Simulation summary

B2 CoGa (Pm-3m) by PBEsol+DMFT -> maximum dynamically screened moment of a d shell in the paramagnetic state 0.207 μB, highest instantaneous on-site magnetic moment of the d electrons 1.369 μB